Relaxed structures from a DFT study of a Ga vacancy near the interface of pseudomorphic Al0.5Ga0.5N on GaN(0001)

They can include metastable forms and reference structures, such as a clean host or a free molecule. Learned potentials proposed many of the starting structures, and made any amorphous part.

A periodic cell (Al40Ga119N160, charge +1), relaxed in r2SCAN:
319
Lattice="12.7344 0 0 0 11.0283 0 0 0 25.6158" pbc="T T T"
N 3.142 1.84 0.712
N 6.329 1.846 0.745
N 9.518 1.85 0.687
N 12.703 1.858 0.734
N 1.569 4.602 0.707
N 7.926 4.606 0.685
N 11.119 4.616 0.733
N 6.34 7.358 0.692
N 9.531 7.368 0.731
N 12.719 7.376 0.701
N 4.747 10.12 0.711
N 7.939 10.12 0.733
N 11.129 10.123 0.701
N 4.741 4.601 0.75
N 3.163 7.374 0.754
N 1.575 10.139 0.758
Ga 7.931 0.932 1.348
Ga 11.108 0.937 1.337
Ga 9.517 3.691 1.33
Ga 1.567 6.442 1.348
Ga 7.934 6.442 1.336
Ga 11.129 6.459 1.349
Ga 6.343 9.194 1.341
Ga 9.537 9.208 1.349
Ga 1.545 0.95 1.378
Ga 4.731 0.927 1.365
Ga 3.15 3.669 1.365
Ga 6.344 3.689 1.356
Ga 12.707 3.693 1.351
Ga 4.756 6.444 1.362
Ga 3.16 9.213 1.381
Ga 12.721 9.211 1.362
N 4.704 0.927 3.35
N 7.91 0.931 3.306
N 11.091 0.947 3.303
N 6.332 3.685 3.315
N 9.513 3.7 3.289
N 12.689 3.705 3.314
N 1.57 6.441 3.314
N 4.745 6.434 3.325
N 7.941 6.448 3.299
N 11.133 6.475 3.307
N 0.012 9.235 3.347
N 6.347 9.191 3.303
N 9.542 9.214 3.307
N 1.486 0.977 3.369
N 3.141 3.641 3.352
N 3.142 9.227 3.361
Ga 6.32 1.846 3.941
Ga 9.493 1.866 3.921
Ga 1.558 4.602 3.935
Ga 4.734 4.585 3.946
Ga 7.924 4.611 3.932
Ga 11.095 4.638 3.919
Ga 3.157 7.365 3.945
Ga 6.347 7.351 3.939
Ga 9.531 7.376 3.931
Ga 12.728 7.386 3.945
Ga 7.941 10.119 3.93
Ga 11.128 10.138 3.929
Ga 3.092 1.802 4.002
Ga 12.625 1.9 4.023
Ga 4.771 10.107 3.954
Ga 1.579 10.197 3.996
N 6.316 1.827 5.899
N 9.506 1.871 5.873
N 1.531 4.544 5.89
N 4.695 4.524 5.907
N 7.917 4.604 5.888
N 11.103 4.646 5.873
N 6.351 7.32 5.895
N 0.032 7.44 5.904
N 3.159 7.359 5.904
N 9.555 7.387 5.89
N 4.825 10.068 5.904
N 7.972 10.112 5.887
N 11.187 10.196 5.883
N 3.001 1.58 6.069
N 1.73 10.382 6.065
Ga 11.185 1.049 6.431
Ga 12.641 3.592 6.436
Ga 7.944 0.92 6.524
Ga 6.336 3.666 6.533
Ga 9.517 3.706 6.509
Ga 1.572 6.42 6.53
Ga 4.752 6.398 6.529
Ga 7.964 6.439 6.524
Ga 11.155 6.481 6.521
Ga 6.407 9.155 6.534
Ga 9.581 9.231 6.52
N 1.763 0.811 6.595
Ga 4.786 0.841 6.57
Ga 3.088 3.601 6.556
Ga 3.252 9.19 6.569
Ga 0.032 9.301 6.552
N 1.724 0.838 8.188
N 11.19 0.924 8.399
N 0.015 3.638 8.405
N 4.839 0.879 8.502
N 7.994 0.908 8.476
N 3.19 3.644 8.483
N 6.381 3.659 8.484
N 9.562 3.674 8.459
N 1.605 6.41 8.475
N 4.794 6.402 8.48
N 7.983 6.424 8.476
N 11.167 6.427 8.471
N 3.245 9.144 8.503
N 0.034 9.191 8.479
N 6.408 9.164 8.484
N 9.587 9.19 8.471
Ga 0.061 1.803 8.994
Ga 3.249 1.803 9.065
Ga 6.413 1.826 9.129
Ga 9.591 1.837 9.084
Ga 1.593 4.569 9.093
Ga 4.79 4.57 9.119
Ga 7.975 4.588 9.113
Ga 11.159 4.577 9.085
Ga 0.02 7.343 9.11
Ga 3.206 7.308 9.128
Ga 6.39 7.328 9.119
Ga 9.572 7.346 9.111
Ga 1.652 10.065 9.067
Ga 4.83 10.074 9.143
Ga 7.991 10.097 9.118
Ga 11.172 10.119 9.089
N 0.052 1.806 10.972
N 3.201 1.81 11.016
N 9.587 1.827 11.039
N 1.607 4.578 11.041
N 11.166 4.576 11.042
N 1.62 10.106 11.021
N 11.169 10.106 11.039
N 6.392 1.824 11.077
N 4.787 4.574 11.07
N 7.98 4.584 11.063
N 0.023 7.345 11.056
N 3.198 7.33 11.075
N 6.386 7.335 11.069
N 9.57 7.34 11.065
N 4.807 10.09 11.081
N 7.981 10.095 11.07
Ga 1.62 0.903 11.686
Ga 4.797 0.903 11.706
Ga 7.993 0.908 11.699
Ga 11.179 0.912 11.678
Ga 0.022 3.647 11.666
Ga 3.193 3.652 11.692
Ga 6.388 3.665 11.706
Ga 9.572 3.663 11.699
Ga 1.603 6.413 11.708
Ga 4.795 6.415 11.709
Ga 7.979 6.42 11.714
Ga 11.165 6.418 11.691
Ga 0.023 9.185 11.689
Ga 3.206 9.174 11.695
Ga 6.395 9.17 11.723
Ga 9.579 9.182 11.696
N 1.639 0.927 13.632
N 8.01 0.929 13.648
N 11.135 0.896 13.647
N 0.045 3.675 13.622
N 11.19 6.439 13.641
N 3.226 9.198 13.644
N 9.602 9.201 13.645
N 4.756 0.893 13.668
N 3.163 3.642 13.658
N 9.535 3.649 13.663
N 6.412 3.686 13.653
N 1.572 6.401 13.669
N 4.82 6.44 13.655
N 7.943 6.407 13.676
N 6.353 9.162 13.681
N 12.722 9.166 13.655
Al 1.602 4.58 14.249
Al 11.161 10.104 14.249
Ga 0.017 1.829 14.266
Al 3.197 1.828 14.257
Ga 6.384 1.829 14.271
Al 9.571 1.83 14.252
Ga 4.786 4.583 14.271
Al 7.974 4.586 14.26
Ga 11.161 4.583 14.262
Al 0.013 7.344 14.251
Ga 3.195 7.342 14.271
Al 6.381 7.341 14.266
Ga 9.569 7.344 14.27
Ga 1.607 10.101 14.269
Al 4.788 10.1 14.258
Ga 7.979 10.102 14.273
N 9.528 1.813 16.148
N 1.564 4.568 16.145
N 12.708 7.33 16.147
N 11.119 10.087 16.145
N 0.038 1.85 16.223
N 3.156 1.812 16.15
N 6.404 1.849 16.228
N 4.809 4.605 16.229
N 7.934 4.57 16.154
N 11.182 4.606 16.221
N 6.341 7.326 16.159
N 3.218 7.364 16.228
N 9.589 7.365 16.228
N 1.628 10.123 16.225
N 4.748 10.084 16.152
N 7.997 10.121 16.23
Al 1.602 0.917 16.799
Ga 4.773 0.909 16.803
Al 7.971 0.918 16.797
Ga 11.142 0.909 16.802
Al 0.011 3.674 16.797
Ga 3.179 3.665 16.803
Al 6.377 3.673 16.798
Ga 9.551 3.666 16.801
Ga 1.588 6.422 16.8
Al 4.784 6.43 16.799
Ga 7.959 6.423 16.804
Al 11.155 6.431 16.795
Al 3.193 9.188 16.799
Ga 6.365 9.181 16.804
Al 9.564 9.189 16.796
Ga 12.732 9.181 16.801
N 1.625 0.938 18.693
N 7.993 0.939 18.693
N 0.035 3.695 18.692
N 6.4 3.695 18.693
N 4.808 6.452 18.695
N 11.178 6.452 18.691
N 3.217 9.209 18.694
N 9.586 9.21 18.692
N 4.741 0.9 18.764
N 11.11 0.9 18.762
N 3.149 3.656 18.763
N 9.518 3.657 18.762
N 1.558 6.413 18.761
N 7.926 6.414 18.765
N 6.333 9.172 18.765
N 12.702 9.171 18.762
Ga 0.006 1.842 19.337
Al 3.176 1.835 19.336
Ga 6.372 1.842 19.336
Al 9.544 1.835 19.334
Al 1.585 4.593 19.336
Ga 4.78 4.599 19.337
Al 7.952 4.592 19.334
Ga 11.149 4.6 19.335
Al 6.359 7.349 19.335
Al 12.729 7.349 19.335
Ga 3.188 7.356 19.337
Ga 9.558 7.357 19.334
Ga 1.598 10.113 19.337
Al 4.768 10.107 19.337
Ga 7.965 10.113 19.335
Al 11.137 10.107 19.335
N 3.138 1.821 21.232
N 9.505 1.821 21.229
N 1.548 4.579 21.232
N 7.913 4.577 21.23
N 6.321 7.335 21.231
N 12.693 7.337 21.231
N 4.729 10.093 21.233
N 11.1 10.092 21.23
N 0.022 1.861 21.302
N 6.386 1.859 21.301
N 4.795 4.617 21.302
N 11.165 4.619 21.3
N 3.205 7.375 21.304
N 9.574 7.375 21.299
N 1.615 10.132 21.302
N 7.981 10.131 21.301
Al 1.586 0.926 21.872
Ga 4.754 0.917 21.873
Al 7.951 0.926 21.869
Ga 11.123 0.918 21.868
Ga 3.164 3.674 21.873
Al 6.359 3.682 21.871
Ga 9.532 3.676 21.866
Al 12.729 3.685 21.871
Ga 1.574 6.432 21.874
Al 4.768 6.439 21.873
Ga 7.94 6.433 21.865
Al 11.139 6.442 21.869
Al 3.177 9.198 21.875
Ga 6.347 9.19 21.87
Al 9.546 9.198 21.869
Ga 12.718 9.191 21.871
N 1.609 0.948 23.773
N 4.718 0.906 23.84
N 7.973 0.949 23.769
N 11.09 0.908 23.832
N 0.021 3.708 23.771
N 3.13 3.66 23.839
N 6.381 3.703 23.772
N 9.499 3.666 23.829
N 1.543 6.422 23.841
N 7.908 6.423 23.829
N 4.791 6.46 23.775
N 11.167 6.467 23.769
N 3.201 9.221 23.778
N 6.313 9.179 23.836
N 9.574 9.222 23.769
N 12.688 9.182 23.837
Al 3.158 1.842 24.415
Ga 6.348 1.848 24.4
Al 9.527 1.846 24.4
Ga 12.719 1.851 24.391
Al 1.573 4.601 24.413
Ga 4.758 4.604 24.403
Al 7.935 4.603 24.399
Ga 11.13 4.61 24.391
Ga 3.172 7.367 24.406
Al 6.346 7.357 24.404
Ga 9.539 7.365 24.391
Al 12.718 7.364 24.41
Ga 1.581 10.126 24.407
Al 4.753 10.117 24.416
Ga 7.947 10.12 24.392
Al 11.127 10.117 24.408

A periodic cell (Al40Ga119N160, charge +1), relaxed in r2SCAN:
319
Lattice="12.7344 0 0 0 11.0283 0 0 0 25.6158" pbc="T T T"
N 3.167 1.803 0.71
N 9.555 1.811 0.706
N 1.589 4.559 0.704
N 4.768 4.563 0.745
N 7.956 4.57 0.692
N 11.152 4.562 0.745
N 3.186 7.326 0.733
N 6.363 7.329 0.689
N 9.553 7.331 0.734
N 12.73 7.324 0.687
N 1.593 10.077 0.732
N 4.768 10.093 0.704
N 7.96 10.091 0.741
N 11.144 10.093 0.703
N 0.014 1.805 0.756
N 6.361 1.813 0.752
Ga 9.545 3.651 1.347
Ga 1.586 6.402 1.331
Ga 4.78 6.407 1.348
Ga 7.953 6.409 1.338
Ga 11.146 6.407 1.348
Ga 6.36 9.166 1.34
Ga 12.732 9.158 1.337
Ga 1.596 0.867 1.376
Ga 4.757 0.899 1.365
Ga 7.963 0.902 1.364
Ga 11.148 0.899 1.365
Ga 0.008 3.641 1.376
Ga 3.173 3.635 1.363
Ga 6.371 3.656 1.359
Ga 3.183 9.164 1.35
Ga 9.556 9.171 1.352
N 7.96 0.905 3.328
N 3.167 3.611 3.346
N 9.548 3.649 3.31
N 6.367 3.651 3.318
N 1.589 6.396 3.289
N 4.779 6.391 3.306
N 7.956 6.41 3.301
N 11.14 6.391 3.306
N 3.184 9.146 3.312
N 12.73 9.143 3.304
N 6.359 9.171 3.306
N 9.556 9.173 3.313
N 1.592 0.804 3.366
N 4.735 0.909 3.352
N 11.177 0.908 3.352
N 0.014 3.613 3.354
Ga 6.353 1.817 3.947
Ga 1.592 4.576 3.946
Ga 4.769 4.555 3.94
Ga 7.959 4.574 3.94
Ga 11.145 4.555 3.941
Ga 3.187 7.302 3.919
Ga 6.364 7.328 3.931
Ga 9.551 7.327 3.928
Ga 12.728 7.302 3.923
Ga 4.766 10.084 3.931
Ga 7.957 10.088 3.934
Ga 11.151 10.084 3.931
Ga 0.068 1.777 3.996
Ga 3.114 1.779 4
Ga 9.563 1.818 3.951
Ga 1.589 9.993 4.028
N 6.302 1.815 5.909
N 9.613 1.815 5.911
N 1.591 4.631 5.895
N 4.752 4.56 5.9
N 7.958 4.575 5.899
N 11.163 4.559 5.9
N 3.186 7.326 5.872
N 6.36 7.344 5.888
N 9.556 7.343 5.886
N 12.729 7.326 5.874
N 4.703 10.102 5.885
N 7.958 10.1 5.893
N 11.214 10.103 5.884
N 0.303 1.806 6.065
N 2.881 1.807 6.065
Ga 0.117 9.183 6.434
Ga 3.068 9.181 6.437
Ga 7.957 0.91 6.525
Ga 6.356 3.665 6.536
Ga 9.56 3.665 6.536
Ga 1.591 6.449 6.521
Ga 4.772 6.424 6.524
Ga 7.958 6.428 6.523
Ga 11.143 6.424 6.525
Ga 6.342 9.186 6.518
Ga 9.575 9.185 6.518
Ga 4.685 0.887 6.554
Ga 11.23 0.886 6.554
N 1.589 1.113 6.599
Ga 0.047 3.717 6.568
Ga 3.135 3.717 6.567
N 1.59 1.075 8.187
N 0.021 9.238 8.402
N 3.16 9.237 8.405
N 4.761 0.948 8.48
N 7.957 0.942 8.475
N 11.154 0.948 8.48
N 3.183 3.748 8.499
N 6.362 3.699 8.487
N 9.553 3.699 8.485
N 12.732 3.748 8.502
N 1.591 6.474 8.469
N 4.772 6.47 8.476
N 7.958 6.454 8.475
N 11.143 6.47 8.476
N 6.359 9.216 8.466
N 9.556 9.216 8.468
Ga 1.589 10.184 8.997
Ga 3.191 1.911 9.064
Ga 6.366 1.861 9.115
Ga 9.549 1.862 9.113
Ga 12.724 1.909 9.066
Ga 4.785 4.64 9.129
Ga 7.959 4.618 9.118
Ga 11.128 4.64 9.13
Ga 1.592 4.655 9.141
Ga 0.006 7.398 9.091
Ga 3.175 7.396 9.095
Ga 6.369 7.379 9.111
Ga 9.546 7.378 9.113
Ga 4.764 10.13 9.09
Ga 7.957 10.13 9.108
Ga 11.154 10.129 9.089
N 0.01 1.864 11.02
N 3.17 1.866 11.015
N 0.003 7.393 11.044
N 3.177 7.39 11.05
N 4.772 10.134 11.04
N 11.147 10.134 11.039
N 1.588 10.172 10.975
N 6.361 1.86 11.066
N 9.554 1.862 11.061
N 1.593 4.634 11.077
N 4.773 4.623 11.077
N 7.96 4.619 11.067
N 11.137 4.624 11.077
N 6.368 7.378 11.061
N 9.546 7.375 11.066
N 7.955 10.13 11.061
Ga 4.764 0.941 11.69
Ga 7.959 0.941 11.699
Ga 11.147 0.941 11.69
Ga 1.592 0.953 11.686
Ga 0 3.704 11.694
Ga 3.18 3.702 11.705
Ga 6.368 3.7 11.705
Ga 9.547 3.698 11.716
Ga 1.588 6.473 11.709
Ga 4.772 6.468 11.699
Ga 7.956 6.455 11.713
Ga 11.146 6.468 11.699
Ga 0.008 9.23 11.68
Ga 3.172 9.232 11.669
Ga 6.361 9.213 11.704
Ga 9.553 9.215 11.694
N 1.622 0.958 13.632
N 7.989 0.955 13.648
N 0.03 3.71 13.642
N 4.802 6.474 13.648
N 11.176 6.474 13.648
N 3.206 9.234 13.624
N 9.584 9.229 13.644
N 12.71 9.198 13.649
N 4.737 0.921 13.656
N 11.116 0.921 13.656
N 3.151 3.673 13.666
N 6.397 3.712 13.653
N 9.519 3.676 13.676
N 1.56 6.438 13.669
N 7.927 6.434 13.676
N 6.332 9.192 13.668
Al 4.77 10.129 14.248
Al 11.146 10.129 14.249
Ga 0 1.856 14.269
Al 3.182 1.856 14.256
Ga 6.365 1.855 14.269
Al 9.552 1.854 14.256
Al 1.591 4.614 14.253
Ga 4.774 4.615 14.271
Al 7.958 4.612 14.263
Ga 11.144 4.615 14.27
Al 0.001 7.376 14.254
Ga 3.182 7.378 14.267
Al 6.365 7.371 14.259
Ga 9.552 7.372 14.272
Ga 1.592 10.132 14.267
Ga 7.959 10.127 14.27
N 3.148 1.829 16.15
N 1.558 4.587 16.149
N 12.701 7.348 16.149
N 4.739 10.101 16.145
N 11.111 10.101 16.146
N 9.519 1.827 16.151
N 0.03 1.865 16.225
N 6.394 1.863 16.226
N 4.803 4.623 16.228
N 7.925 4.586 16.157
N 11.173 4.623 16.228
N 6.333 7.344 16.154
N 3.212 7.383 16.225
N 9.58 7.38 16.229
N 1.621 10.138 16.224
N 7.988 10.136 16.227
Al 1.595 0.931 16.798
Ga 4.765 0.923 16.802
Al 7.963 0.93 16.797
Ga 11.134 0.923 16.802
Al 0.004 3.688 16.797
Ga 3.174 3.681 16.802
Al 6.37 3.687 16.798
Ga 9.543 3.68 16.803
Ga 1.583 6.44 16.8
Al 4.778 6.446 16.797
Ga 7.95 6.438 16.804
Al 11.147 6.446 16.797
Al 3.187 9.204 16.798
Ga 6.356 9.196 16.801
Al 9.555 9.203 16.796
Ga 12.726 9.197 16.803
N 1.626 0.941 18.693
N 7.993 0.941 18.693
N 0.034 3.697 18.692
N 6.4 3.697 18.694
N 4.808 6.455 18.693
N 11.177 6.455 18.693
N 3.217 9.213 18.693
N 9.585 9.213 18.692
N 4.742 0.902 18.762
N 11.11 0.902 18.762
N 3.15 3.658 18.762
N 9.518 3.658 18.764
N 1.559 6.416 18.761
N 7.926 6.416 18.765
N 6.333 9.174 18.762
N 12.702 9.174 18.763
Ga 0.006 1.843 19.336
Al 3.178 1.836 19.335
Ga 6.373 1.843 19.337
Al 9.546 1.835 19.336
Al 1.586 4.592 19.335
Ga 4.781 4.599 19.336
Al 7.954 4.592 19.335
Ga 11.15 4.6 19.336
Al 12.729 7.35 19.335
Ga 3.19 7.357 19.335
Al 6.361 7.351 19.335
Ga 9.558 7.358 19.335
Ga 1.598 10.115 19.337
Al 4.77 10.108 19.336
Ga 7.966 10.115 19.336
Al 11.137 10.108 19.336
N 3.147 1.809 21.231
N 9.515 1.809 21.232
N 1.555 4.565 21.231
N 7.922 4.566 21.232
N 6.33 7.325 21.23
N 12.698 7.324 21.23
N 4.739 10.082 21.231
N 11.106 10.083 21.231
N 0.031 1.848 21.301
N 6.397 1.848 21.302
N 4.805 4.604 21.301
N 11.174 4.604 21.301
N 3.214 7.362 21.301
N 9.582 7.364 21.301
N 1.622 10.119 21.302
N 7.989 10.121 21.302
Al 1.595 0.913 21.871
Ga 4.765 0.906 21.872
Al 7.963 0.914 21.874
Ga 11.134 0.907 21.872
Al 0.004 3.668 21.873
Ga 3.173 3.661 21.871
Al 6.37 3.669 21.872
Ga 9.542 3.662 21.871
Ga 1.582 6.418 21.869
Al 4.779 6.426 21.87
Ga 7.949 6.42 21.867
Al 11.146 6.425 21.87
Al 3.188 9.184 21.87
Ga 6.357 9.178 21.87
Al 9.555 9.185 21.872
Ga 12.723 9.177 21.868
N 1.627 0.922 23.772
N 4.738 0.885 23.838
N 7.994 0.927 23.775
N 11.11 0.885 23.838
N 3.147 3.635 23.837
N 9.517 3.639 23.837
N 0.036 3.676 23.774
N 6.401 3.679 23.773
N 1.557 6.392 23.834
N 4.811 6.434 23.769
N 7.924 6.397 23.831
N 11.177 6.434 23.769
N 3.22 9.195 23.77
N 6.33 9.157 23.835
N 9.587 9.198 23.772
N 12.698 9.154 23.833
Ga 0.008 1.821 24.406
Al 3.176 1.816 24.414
Ga 6.369 1.823 24.404
Al 9.55 1.819 24.413
Al 1.588 4.571 24.411
Ga 4.776 4.577 24.4
Al 7.955 4.576 24.404
Ga 11.149 4.577 24.4
Ga 3.188 7.337 24.391
Al 6.363 7.334 24.402
Ga 9.555 7.339 24.393
Al 12.73 7.332 24.4
Ga 1.596 10.093 24.391
Al 4.771 10.094 24.41
Ga 7.963 10.098 24.398
Al 11.14 10.094 24.41

A periodic cell (Al40Ga119N160, charge +1), relaxed in r2SCAN:
319
Lattice="12.7344 0 0 0 11.0283 0 0 0 25.6158" pbc="T T T"
N 3.221 1.835 0.66
N 6.397 1.832 0.723
N 9.563 1.832 0.68
N 1.619 4.595 0.669
N 4.803 4.59 0.72
N 7.982 4.583 0.685
N 11.157 4.59 0.725
N 0.015 7.337 0.678
N 3.208 7.343 0.718
N 6.387 7.343 0.678
N 9.571 7.34 0.73
N 1.615 10.085 0.706
N 4.795 10.101 0.67
N 7.981 10.104 0.728
N 11.155 10.087 0.672
N 0.029 1.827 0.763
Ga 1.672 0.885 1.293
Ga 4.802 0.906 1.333
Ga 11.13 0.884 1.28
Ga 0.032 3.708 1.292
Ga 3.209 3.667 1.33
Ga 6.393 3.67 1.349
Ga 9.563 3.664 1.343
Ga 1.613 6.432 1.333
Ga 4.802 6.428 1.346
Ga 7.969 6.419 1.336
Ga 0.017 9.172 1.33
Ga 3.217 9.181 1.343
Ga 6.379 9.179 1.333
Ga 9.568 9.176 1.347
Ga 7.981 0.912 1.355
Ga 11.166 6.43 1.351
N 1.662 0.89 3.271
N 4.809 0.907 3.278
N 8.006 0.911 3.317
N 11.166 0.891 3.294
N 0.037 3.675 3.3
N 3.208 3.676 3.276
N 6.398 3.665 3.305
N 9.586 3.652 3.314
N 1.613 6.426 3.294
N 4.801 6.43 3.298
N 7.98 6.414 3.298
N 11.169 6.403 3.314
N 0.013 9.174 3.278
N 3.21 9.187 3.285
N 6.392 9.18 3.292
N 9.575 9.173 3.307
Ga 0.062 1.807 3.489
Ga 6.39 1.824 3.935
Ga 1.645 4.595 3.923
Ga 4.801 4.59 3.931
Ga 7.984 4.579 3.939
Ga 11.171 4.57 3.946
Ga 0.025 7.343 3.935
Ga 6.389 7.345 3.931
Ga 9.57 7.328 3.926
Ga 3.211 7.358 3.93
Ga 4.796 10.106 3.925
Ga 7.978 10.094 3.93
Ga 11.172 10.073 3.928
Ga 3.231 1.84 3.984
Ga 9.59 1.822 3.954
Ga 1.613 10.089 3.974
N 3.321 1.917 5.845
N 1.573 10.004 5.847
N 6.442 1.825 5.891
N 9.689 1.795 5.926
N 11.227 4.499 5.919
N 1.641 4.601 5.884
N 4.832 4.63 5.886
N 8.016 4.565 5.9
N 9.575 7.307 5.889
N 12.733 7.304 5.891
N 3.217 7.356 5.888
N 6.403 7.355 5.89
N 4.799 10.108 5.88
N 7.987 10.092 5.893
N 11.154 10.06 5.889
Ga 4.761 0.93 6.483
Ga 7.992 0.895 6.529
Ga 3.244 3.654 6.489
Ga 6.388 3.664 6.511
Ga 4.801 6.449 6.518
Ga 7.968 6.41 6.524
Ga 11.164 6.404 6.53
Ga 1.629 6.467 6.513
Ga 9.545 9.14 6.528
Ga 0.044 9.17 6.5
Ga 3.163 9.245 6.487
Ga 6.371 9.193 6.518
Ga 9.593 3.642 6.553
Ga 11.124 0.738 6.685
Ga 0.133 3.79 6.662
N 0.766 1.309 7.172
N 1.41 0.993 8.247
N 4.728 0.931 8.46
N 7.92 0.919 8.486
N 3.166 3.734 8.459
N 6.35 3.684 8.477
N 9.536 3.676 8.505
N 7.942 6.436 8.482
N 11.116 6.442 8.487
N 1.577 6.455 8.476
N 4.762 6.462 8.482
N 3.145 9.234 8.467
N 6.343 9.204 8.478
N 9.522 9.191 8.487
N 12.672 9.18 8.468
N 11.056 0.912 8.581
N 12.702 3.736 8.563
Ga 3.165 1.909 9.021
Ga 6.321 1.847 9.106
Ga 4.769 4.624 9.108
Ga 7.931 4.604 9.12
Ga 3.17 7.385 9.105
Ga 6.353 7.369 9.115
Ga 9.52 7.356 9.127
Ga 12.715 7.352 9.118
Ga 1.516 10.081 9.056
Ga 4.747 10.129 9.101
Ga 7.926 10.111 9.125
Ga 9.457 1.854 9.166
Ga 12.517 1.956 9.228
Ga 1.612 4.644 9.154
Ga 11.081 4.644 9.164
Ga 11.105 10.07 9.169
N 3.136 1.846 10.996
N 1.557 10.137 11.021
N 6.334 1.847 11.066
N 9.518 1.851 11.103
N 12.698 1.853 11.107
N 1.577 4.615 11.088
N 4.752 4.605 11.067
N 7.94 4.604 11.074
N 11.113 4.607 11.105
N 3.16 7.369 11.065
N 6.352 7.364 11.069
N 9.528 7.358 11.081
N 12.717 7.364 11.072
N 4.755 10.122 11.056
N 7.934 10.117 11.081
N 11.117 10.111 11.1
Ga 1.579 0.927 11.698
Ga 4.736 0.93 11.687
Ga 7.918 0.924 11.721
Ga 11.093 0.913 11.749
Ga 3.167 3.678 11.704
Ga 6.345 3.686 11.704
Ga 9.518 3.69 11.744
Ga 12.719 3.715 11.737
Ga 4.756 6.447 11.7
Ga 7.933 6.44 11.722
Ga 1.577 6.456 11.726
Ga 11.123 6.455 11.725
Ga 3.16 9.211 11.682
Ga 6.338 9.198 11.715
Ga 9.517 9.192 11.726
Ga 12.718 9.199 11.72
N 1.606 0.947 13.642
N 3.193 9.222 13.637
N 4.719 0.913 13.657
N 7.968 0.944 13.665
N 11.093 0.908 13.695
N 0.016 3.704 13.67
N 3.137 3.66 13.667
N 6.382 3.702 13.654
N 9.503 3.667 13.697
N 1.547 6.425 13.683
N 7.912 6.422 13.684
N 4.79 6.46 13.651
N 11.16 6.462 13.669
N 6.317 9.181 13.677
N 9.563 9.215 13.669
N 12.692 9.182 13.678
Al 3.168 1.846 14.262
Ga 6.344 1.847 14.275
Al 9.529 1.846 14.277
Ga 12.722 1.845 14.285
Al 1.584 4.604 14.267
Ga 4.761 4.604 14.273
Al 7.94 4.603 14.272
Ga 11.126 4.607 14.292
Ga 3.172 7.367 14.273
Al 6.35 7.36 14.263
Ga 9.534 7.359 14.289
Al 12.723 7.361 14.272
Ga 1.58 10.119 14.278
Al 4.756 10.12 14.252
Ga 7.939 10.116 14.285
Al 11.128 10.112 14.274
N 4.731 10.097 16.148
N 3.139 1.823 16.153
N 9.508 1.823 16.166
N 0.022 1.859 16.235
N 6.384 1.859 16.23
N 1.552 4.581 16.158
N 4.795 4.617 16.228
N 7.916 4.58 16.163
N 11.164 4.617 16.242
N 6.325 7.338 16.156
N 12.694 7.339 16.162
N 3.205 7.377 16.229
N 9.571 7.373 16.24
N 1.613 10.133 16.231
N 7.978 10.13 16.237
N 11.102 10.093 16.163
Al 1.589 0.926 16.804
Ga 4.757 0.918 16.804
Al 7.952 0.925 16.803
Ga 11.126 0.918 16.811
Ga 3.169 3.675 16.806
Al 6.361 3.682 16.8
Ga 9.533 3.676 16.812
Al 12.733 3.683 16.805
Ga 1.578 6.434 16.806
Al 4.772 6.441 16.798
Ga 7.94 6.433 16.809
Al 11.14 6.441 16.807
Al 3.181 9.199 16.799
Ga 6.347 9.19 16.803
Al 9.546 9.197 16.806
Ga 12.72 9.191 16.81
N 1.625 0.941 18.695
N 7.992 0.941 18.695
N 0.034 3.697 18.696
N 6.4 3.698 18.692
N 4.809 6.455 18.689
N 11.176 6.455 18.697
N 3.217 9.213 18.69
N 9.584 9.212 18.697
N 4.741 0.901 18.76
N 11.11 0.902 18.767
N 3.15 3.658 18.762
N 9.518 3.659 18.767
N 1.559 6.415 18.762
N 7.925 6.416 18.764
N 6.332 9.173 18.76
N 12.702 9.174 18.766
Ga 0.007 1.843 19.337
Al 3.179 1.836 19.333
Ga 6.373 1.844 19.333
Al 9.545 1.836 19.335
Al 1.587 4.593 19.334
Ga 4.783 4.601 19.332
Al 7.953 4.593 19.333
Ga 11.15 4.6 19.337
Al 12.73 7.35 19.333
Ga 3.192 7.358 19.331
Al 6.362 7.351 19.331
Ga 9.556 7.357 19.336
Ga 1.6 10.115 19.335
Al 4.771 10.107 19.331
Ga 7.964 10.114 19.333
Al 11.137 10.108 19.336
N 3.155 1.815 21.225
N 9.523 1.815 21.228
N 1.562 4.572 21.226
N 7.93 4.573 21.224
N 6.338 7.33 21.223
N 12.704 7.329 21.223
N 4.748 10.086 21.221
N 11.112 10.088 21.229
N 0.037 1.854 21.3
N 6.406 1.855 21.292
N 4.814 4.611 21.292
N 11.181 4.61 21.299
N 3.222 7.367 21.29
N 9.588 7.367 21.296
N 1.63 10.126 21.296
N 7.996 10.125 21.293
Al 1.604 0.919 21.864
Ga 4.777 0.91 21.858
Al 7.97 0.918 21.863
Ga 11.141 0.912 21.866
Al 0.012 3.676 21.867
Ga 3.184 3.67 21.857
Al 6.379 3.676 21.863
Ga 9.547 3.669 21.861
Ga 1.591 6.428 21.858
Al 4.788 6.434 21.861
Ga 7.956 6.425 21.863
Al 11.153 6.434 21.863
Al 3.198 9.189 21.858
Ga 6.366 9.182 21.861
Al 9.559 9.189 21.863
Ga 12.732 9.181 21.858
N 1.642 0.935 23.764
N 4.76 0.893 23.815
N 8.009 0.933 23.758
N 11.124 0.894 23.834
N 0.049 3.69 23.77
N 3.166 3.654 23.816
N 6.419 3.691 23.758
N 9.528 3.651 23.823
N 1.571 6.41 23.817
N 4.827 6.449 23.756
N 7.938 6.406 23.824
N 11.19 6.448 23.759
N 3.237 9.204 23.751
N 6.348 9.164 23.82
N 9.597 9.203 23.759
N 12.712 9.161 23.818
Ga 0.023 1.833 24.388
Al 3.206 1.835 24.381
Ga 6.388 1.836 24.387
Al 9.556 1.833 24.39
Al 1.611 4.593 24.384
Ga 4.799 4.595 24.384
Al 7.969 4.587 24.398
Ga 11.154 4.595 24.38
Al 0.011 7.341 24.393
Ga 3.206 7.349 24.383
Al 6.379 7.345 24.395
Ga 9.567 7.348 24.389
Ga 1.613 10.096 24.372
Al 4.789 10.102 24.39
Ga 7.976 10.106 24.388
Al 11.152 10.093 24.386
